Compound; Symmetry; System; Method; Remark; Result; experiment
Be2PoTe; R3m, #160; temperature: 300; r²SCAN+rVV10; -; lattice thermal conductivity along c at 300 K by the Boltzmann equation in r2SCAN 33.38 W/(m K); -
Al2Ge3O9; C2/c, #15; -; DFT-HSE06; -; "computed least direct gap 4.45 eV; computed band gap with spin-orbit coupling 4.40 eV; density 5.50 g/cm³; energy above competing phases 55 meV/atom"; -
ZrY3O6 (0001); R-3, #148; -; DFT-r2SCAN; may be polar; surface energy 1.1 J/m2; -
BaO; P63/mmc, #194; -; DFT-HSE06; -; computed least direct gap 3.48 eV; BaO (NaCl type, Fm-3m): smallest direct gap = 3.98 eV (single crystal, 2 K, direct gap at X point)
monoclinic MoY2O6; -; -; DFT-r2SCAN; -; bulk modulus 126 GPa; -
Ta2MgLiO4H; P-6c2, #188; temperature: 300; Boltzmann equation in PET-MAD, on a structure that the potential relaxed and DFT didn't; -; "mean lattice thermal conductivity at 300 K by the Boltzmann equation in a learned potential 14.57 W/(m K); mean lattice thermal conductivity with one isotope of each element at 300 K by the Boltzmann equation in a learned potential 14.74 W/(m K); mean width of the phonons, as a share of their frequency, at 300 K by the Boltzmann equation in a learned potential 1.45 %; share of the lattice thermal conductivity that is tunnelling between modes at 300 K by the Boltzmann equation in a learned potential 3.27 %; share of the heat-carrying phonons' scattering that is by four-phonon collisions at 300 K by the Boltzmann equation in a learned potential 3.6 %; free path beyond which half of the heat is carried at 300 K by the Boltzmann equation in a learned potential 60.6 nm"; -
MoWO6; P-1, #2; -; r²SCAN+U; -; "shear modulus 41 GPa; Young's modulus 92 GPa"; -
Cd2B2O5; P-1; -; DFT-HSE06; -; magnetic moment 0.0 μB/atom; -
V2Ti2CrO8; P1, #1; -; r²SCAN+U, with PBEsol+U's ε∞; -; highest vibration at Γ, with the longitudinal shift 721 cm⁻¹; -
AlCdAgTeSe2; C2221, #20; -; DFT-r2SCAN; -; "density 5.27 g/cm³; energy above competing phases 53 meV/atom; cohesive energy 3.11 eV/atom"; -
Ta2TlKO6; Fm-3m, #225; -; DFT-HSE06; -; computed band gap 1.7 eV; -
Ga2Ge2TeSe; R3m; -; r²SCAN+D4; -; "density 5.23 g/cm³; energy above competing phases 15 meV/atom"; -
ZnHg3Mg4Li8P8; P-4, #81; -; DFT-r2SCAN; -; "density 4.11 g/cm³; cohesive energy 2.71 eV/atom"; -
GeSiTe3; P-3, #147; temperature: 600, bands: hse06, carriers: electrons, doping: 19; AMSET without the carriers' screening of phonons (r²SCAN's bands fitted to HSE06's, with spin-orbit coupling); -; "Seebeck coefficient with 10¹⁹ electrons per cm³ at 600 K by AMSET -334 μV/K; peak power factor with electrons at 600 K by AMSET 28.3 μW/(cm K²); peak power factor with electrons at 600 K by AMSET along the best axis 31.0 μW/(cm K²); ratio of the best axis's peak power factor with electrons at 600 K by AMSET to the worst axis's at that doping 1.4; peak figure of merit with electrons at 600 K for an assumed lattice 0.99"; -
Y2CF2; P-3m1, #164; -; DD-RSH-CAM with spin-orbit coupling; -; computed excess of the least direct gap over the band gap by DD-RSH-CAM 0.19 eV; -
BeZnO2; I-42d, #122; temperature: 300, mass of: Be, mass: 65.4; Boltzmann equation in the hybrid HSE06, with Be's mass set to 65.4; -; "share of the lattice thermal conductivity that is tunnelling between modes at 300 K by the Boltzmann equation in HSE06, with one element's mass changed 1.51 %; share of the heat-carrying phonons' scattering that is by four-phonon collisions at 300 K by the Boltzmann equation in HSE06, with one element's mass changed 4.1 %; free path beyond which half of the heat is carried at 300 K by the Boltzmann equation in HSE06, with one element's mass changed 132.7 nm; lattice thermal conductivity along a at 300 K by the Boltzmann equation in HSE06, with one element's mass changed 30.96 W/(m K); lattice thermal conductivity along b at 300 K by the Boltzmann equation in HSE06, with one element's mass changed 30.96 W/(m K); lattice thermal conductivity along c at 300 K by the Boltzmann equation in HSE06, with one element's mass changed 25.55 W/(m K)"; -
ZrGeO4; I41/a; -; DFT-r2SCAN; -; formation energy -2.8 eV/atom; -
VTl3O4; Imm2, #44; -; DFT-HSE06; -; "complexity factor of the holes in HSE06 2.2; hole mass in HSE06, in the lightest direction 0.58 mₑ; hole mass in HSE06, in the heaviest direction 1.52 mₑ; least vertical distance from the holes' band to the next, near its edge, in HSE06 0.99 eV; assured complexity factor of the holes in HSE06 2.2; assured density-of-states mass of the holes in HSE06 1.54 mₑ"; -
Ag2Li3F4; P3m1, #156; -; DFT-r2SCAN; -; "density 4.94 g/cm³; energy above competing phases 61 meV/atom; cohesive energy 3.89 eV/atom; states at Fermi level 0.04 per eV per atom"; -
Sn6ZnMg5Sb12; I-4, #82; -; DFT-r2SCAN; -; "density 4.78 g/cm³; energy above competing phases 12 meV/atom"; -
NiBiAg3O6; C2, #5; -; r²SCAN+U; -; volume 14 Å³/atom; -
BiLiS2; R-3m, #166; -; DFT-r2SCAN; -; volume 22 Å³/atom; -
Ta2SiTe4; P-1, #2; -; r²SCAN+rVV10; -; "density 8.30 g/cm³; energy above competing phases -22 meV/atom; cohesive energy 4.95 eV/atom"; -
Cd2Cs4GeSiTe8 (0 1 4); Pca21, #29; -; r²SCAN+rVV10; perhaps lowered by a distortion; surface energy 0.4 J/m2; -